We ran LC-ωPBE-D3(BJ)/SMD//B3LYP-D4 with no outer waters on the aqueous conversion of [Mg(C10H12N2O8)(H2O)]²⁻ (distorted octahedral, singlet, ligand bound by 2 amine N and 3 carboxyl O) to [Mg(C10H12N2O8)]²⁻ (octahedral, singlet, ligand bound by 2 amine N and 4 carboxyl O) (balanced by liquid water; ligand, in any protonation state: ethylenediaminetetraacetate) (remark: not checked against measurements) and found that its change in standard Gibbs free energy at 25 °C is -17.9 kJ/mol.
When an O atom (bonded to 4 In at 2.09 to 2.25 Å) (the lower in coupling of 2 such) in amorphous In-Ga oxide (In:Ga = 3:1) (defect-free, quenched sample 8) is calculated with LAK on r2SCAN geometries (remark: such values missed their lab check; a learned potential made the glass), the electric quadrupole coupling constant C_Q of the O-17 nucleus is -1.57 MHz.
We ran PBE0-D3(BJ) on r2SCAN+rVV10 geometries on the reaction Al-O + H2 → Al-H + H-O of one molecule with one Al-O bond in amorphous Al3O3N (at one 1.76 Å bond picked as typical, with the attacked Al bonded to 2 O and 2 N, and the leaving O to 3 Al at angles of 93° and 137° to the bond) (remark: a learned potential made the glass; the attacked bond doesn't fully break) and found that its computed zone-center band gap of the transition-state supercell is 5.56 eV and its computed Γ-point electronic gap of the cell in the reaction's final state is 5.27 eV.
When a Sc–N defect pair (Sc_Al–Nᵢ) in AlN (charge +2, spin 1/2, about Cs symmetry, nucleus: N with 3 Al at 1.86 to 1.91 Å and 1 Sc at 2.02 Å, 2.8 Å from the atom with the most spin, mean of 2 alike) is calculated with HSE06 hybrid DFT, the smallest-magnitude principal value of the ¹⁴N hyperfine tensor is 0.50 MHz, the ¹⁴N A-tensor eigenvalue of intermediate magnitude is 0.53 MHz, the largest-magnitude principal value of the ¹⁴N hyperfine tensor is 3.80 MHz and the core-polarization contribution to the ¹⁴N isotropic hyperfine coupling constant is -0.90 MHz.
When gaseous SiH(vinyl) (name: hydrido(vinyl)silicon) is calculated with binary-encounter-Bethe (BEB) theory on G0W0 levels//ωB97X-D3(BJ) (remark: not checked against measurements), the total electron-impact ionization cross section at 10 eV is 0.318 Å², the total electron-impact ionization cross section at 12 eV is 1.04 Å², the total electron-impact ionization cross section at 15 eV is 2.43 Å², the total electron-impact ionization cross section at 20 eV is 4.66 Å², the total electron-impact ionization cross section at 30 eV is 7.58 Å² and the total electron-impact ionization cross section at 50 eV is 9.46 Å².
We ran r2SCAN+rVV10 on a short-circuited W(110)/Hf₀.₅Zr₀.₅O₂(001)/W(110) capacitor with a polar Pca2_1 film (8 cation planes thick, ordered alloy, bcc W strained to fit the film, single domain, polarization counted from cubic fluorite, with Sn in place of all the outermost cations at its top interface, at the bottom electrode) (remark: this method missed its lab check; an interface reacted; includes any change in the interface's bonding) and found that its change in electron Schottky barrier height on polarization reversal (P away from minus toward the electrode) is -0.29 eV and its effective screening length λ_eff is -0.022 Å.
We ran PBEsol ΔSCF on HSE06 geometries on an In atom (bonded to 3 O at 2.30 to 2.34 Å; 2.8 Å from the defect's centre; 0.1 Å into the amorphous InGaZnO4 from the interface) at an O vacancy (charge 0; 1.9 Å into the amorphous HfO2 from the interface) in a stack of a-HfO₂/a-InGaZnO₄ stack (remark: atoms' shifts narrowly missed their lab check; one small model of the interface; includes a wider rearrangement of the stack; atoms move off their sites; the carrier is trapped on other atoms nearby) and found that its In 3d core-level shift relative to the same atom in the defect-free structure is -0.95 eV, its initial-state part of the defect-induced In 3d BE shift (same atom, with vs. without the defect) is -0.46 eV and its final-state (screening) contribution to the In 3d binding energy shift relative to the same atom in the defect-free structure is -0.49 eV.
When a Bi adatom on Ag(100) is calculated with transition-state theory on PBEsol with r2SCAN+rVV10's prefactor (remark: the same calculation in r2SCAN+rVV10 missed its lab check on barriers; the prefactor is assumed, and may be tenfold off), the exchange rate per path with a surface atom at 25 °C is 0.11 s⁻¹, the exchange rate per path with a surface atom at 100 °C is 47 s⁻¹, the exchange rate per path with a surface atom at 250 °C is 49000 s⁻¹ and the exchange rate per path with a surface atom at 400 °C is 2.3e+06 s⁻¹.
We ran r2SCAN on r2SCAN+rVV10 geometries on an N atom (bonded to 2 C and Si, and to Si of the surface) of intact adsorbed SiMe3(NMe2) on clean Si₀.₅Ge₀.₅(100)-p(2×2) with buckled dimers (adsorbed at an areal density of 0.82/nm²) (remark: one random arrangement of the alloy) and found that its Bader charge on N in the ground state is -1.59 e, its QTAIM charge of N in the presence of the core hole, including the hole's charge is -1.38 e and its ΔN_Bader of the adsorbate (core-hole state minus ground state, overestimates charge transfer) is 0.21.
We ran r2SCAN molecular dynamics on the recoil ejection of S from the surface of S-modified Mo(110) (1.2 S nm⁻² added to the bare surface) (outermost S atom with 4 S-Mo bonds to the surface, 6.759 eV recoil along the outward surface normal, 0.84 nm² cell, 0 K, single trajectory) and found that its S restoring force (t = 8.59 fs) is 3.69 eV/Å, its S restoring force (t = 18.82 fs) is 3.81 eV/Å, its S restoring force (t = 32.4 fs) is 2.40 eV/Å, its S restoring force (t = 47.91 fs) is 1.24 eV/Å, its S restoring force (t = 72.15 fs) is 0.65 eV/Å and its S restoring force (t = 101.88 fs) is 0.25 eV/Å.
When an In–Nb defect pair (In_Hf–Nb_Hf) in monoclinic HfO₂ (No. 14) (net magnetization 1 μB (q = -1), 2 μB (q = -2), metastable geometry for q = -1) is calculated with r2SCAN + one-dimensional multiphonon theory with HSE06 coupling (remark: the pair isn't bound at some charges; such values missed their lab check badly, and real capture can be far faster), the σn (direct multiphonon, 300 K, q = -1) is 1.8e-17 cm².
We ran GGA-PBEsol on the band of the Si-O stretch of O bonded to Si and Ta (mixed with the motion of the slab's own bonds; one mode per cell) at the reacting site before the step Ta-O-H* + HfCl4 → Ta-O-HfCl3* + HCl (earlier: TaCl5 binds at O-H and loses Cl as HCl, then H2O replaces the grafted group's Cl with OH, releasing HCl (four times)) on α-cristobalite SiO2(101) with 4.9 single silanols per nm² (1.6 nm² cell) (remark: not checked against measurements) and found that its IIR per cell (E ⊥ surface) is 370 km/mol.
We ran binary-encounter-Bethe (BEB) theory on G0W0 levels//ωB97X-D3(BJ) on gaseous Ni(PF3)4 (name: tetrakis(trifluorophosphine)nickel) (remark: not checked against measurements) and found that its total electron-impact ionization cross section at 70 eV is 24.8 Å², its total electron-impact ionization cross section at 100 eV is 26.7 Å², its total electron-impact ionization cross section at 200 eV is 24.8 Å², its total electron-impact ionization cross section at 500 eV is 16.7 Å² and its total electron-impact ionization cross section at 1000 eV is 10.7 Å².
We ran RPBE//r2SCAN+rVV10 on the removal of one surface atom as IrBr(g) on initially bare Ir(100), after adsorbing 13.6 Br per nm² (1.18 nm² cell) (remark: not checked against measurements; a rebuilt layer, which a real surface needn't reach; an upper bound) and found that its energy required for removal at the least strongly held site found, any ligands being taken from the surface is 4.48 eV.
When one C atom captured by the Ru monovacancy in RuO₂ (No. 136) (nearest neighbors of C: 3 O) is calculated with r2SCAN meta-GGA (remark: run without spin, though r2SCAN would give the crystal moments), the d_min(C-O) is 1.30 Å and the d(C–V_Ru) with the vacancy at the nearest ideal Ru site is 1.05 Å.
When SiH2CH3 adsorbed on Ru/Si-terminated CsCl-type RuSi(110) precovered with 6.2 CO per nm² (lateral cell area: 0.97 nm²) is calculated with optB88-vdW//rev-vdW-DF2 (remark: the same calculation in rev-vdW-DF2 missed its lab check on clean surfaces), the formation energy referenced to gas-phase CH₄, SiH₄ and H₂ is -0.80 eV and the change in adsorption energy relative to the clean surface (positive = weaker binding) is 0.24 eV.
When a Fe–F defect pair (Fe_Ga–Fᵢ) in GaN (charge -1, spin 5/2, about Cs symmetry, nucleus: Ga with 4 N at 1.94 to 1.96 Å, 3.2 Å from the atom with the most spin, mean of 3 alike) is calculated with PBEsol on HSE06 geometries, the ⁶⁹Ga quadrupole coupling constant is -2.81 MHz and the Voronoi atomic spin population ρ is 0.013 electrons.
We ran BEEF-vdW on rescaled rev-vdW-DF2 geometries on Si/Ti-terminated Ti₅Si₃(0001) with one outermost Si atom replaced by Nb (remark: the same calculation in rev-vdW-DF2 missed its lab check on pure metals) and found that its substitutional energy of Nb at the Si site (μ_Nb and μ_Si from the pure solids) is 2.73 eV and its impurity segregation energy, E(this site) − E(same site type 5.1 Å deep) is -0.64 eV.
We ran PBE0-D3(BJ)/SMD//B3LYP-D4 on Si nitride Si-N bond cleavage by HF₂⁻ (Si(OH)₃-NH₂ cluster, aqueous phase) (no added explicit waters, c(etchant) = 1 mol dm⁻³, via an associative pathway) (remark: this method missed its lab check; with so few waters the separated reactants lie too high, so the etchant seems too reactive) and found that its Gibbs free energy of the product complex relative to the separated reactants at 25 °C is -37.5 kJ/mol.
When Al-site Mg at the [1-10] symmetric tilt Σ3 (112) grain boundary in CsCl-type IrAl (0.88 nm² per solute atom) is calculated with RPBE (remark: not checked against measurements), the change in ideal work of separation per segregant atom, Rice-Wang thermodynamic model, segregant at its most favourable site on either fracture surface (negative if embrittling) is 0.08 eV.
When the reaction C=C + HBr → C(Br)-CH of one molecule with one C=C bond in a-C:H with a hydrogen content of 36 at.% (simulation cell C₉₆H₅₄) (at one 1.34 Å bond picked as typical, with the attacked C bonded to 1 H and 2 C, and the double bond's other C to 3 C at angles of 114° and 123° to the bond, with the molecule beside it, before it reacts) is calculated with r2SCAN+rVV10 (remark: the glass is a bond-switching model; other bonds change too; the molecule is no longer intact at the start), the attacked-C Bader charge is 0.01 e, the QTAIM charge of the other C of the double bond is -0.02 e, the Bader charge q of the Br from the incoming molecule is -0.62 e and the Bader charge on the transferred H atom is 0.12 e.
When an O atom (bonded to 1 In and 2 Ga; 3.55 Å from the defect) at an O vacancy (charge +2; the missing O was bonded to 3 In and 1 Ga; nearest metals In at 2.4 Å, In at 2.5 Å, Ga at 2.7 Å, In at 2.7 Å and Ga at 3.2 Å) in amorphous In-Ga oxide (In:Ga = 1:1) is calculated with r2SCAN meta-GGA (remark: not checked against measurements; a learned potential made the glass; the structure isn't a minimum in HSE06; without the cell's charged background, about 0.2 eV higher per unit of positive charge; with the core hole its sign may differ), the O 1s binding energy shift without final-state effects, relative to the O average in the defect-free film is 0.25 eV and the change in the atom's initial-state O 1s binding energy on introducing the defect is 0.10 eV.
We ran rev-vdW-DF2//r2SCAN+rVV10 on the removal of one surface atom as GeCl2(g) on Ge(100)-(2×1), with one H on each dimer atom, after replacing 4.7 H per nm² by Cl (1.28 nm² cell) (remark: not checked against measurements; an upper bound) and found that its energy required for removal at the least strongly held site found, any ligands being taken from the surface is 2.76 eV.
We ran LAK on r2SCAN geometries on an In atom (bonded to 6 O; 3.72 Å from the defect) at interstitial H (charge +1; as a hydroxyl; nearest metals Zn at 2.5 Å, In at 2.7 Å, Zn at 2.7 Å, In at 2.8 Å and In at 3.5 Å) in amorphous indium gallium zinc oxide with an atomic ratio of In:Ga:Zn = 2:1:2 (remark: such values missed their lab check, which had only other elements; a learned potential made the glass; includes a lasting rearrangement of the glass; the sign means little, as η is near 1) and found that its ¹¹⁵In NMR quadrupolar coupling parameter C_Q is -78 MHz.